Simulation summary

Calculations on an O atom (of a hydroxyl; neighbours Ga at 1.84 Å (which has 4 O), In at 2.13 Å (5 O); H at 1.055 Å; 1.05 Å from the defect) at an O vacancy holding two H (charge +2; as one H on metal and a hydroxyl; the missing O was bonded to 3 In; nearest metals In at 2.0 Å, In at 2.1 Å, In at 2.3 Å, Zn at 3.1 Å and In at 3.2 Å) in a-InGaZnO4 with r²SCAN (remark: such values missed their lab check; a learned potential made the glass) yield a nuclear quadrupole coupling constant C_Q of ¹⁷O of 5.66 MHz and an EFG asymmetry parameter η of 0.09.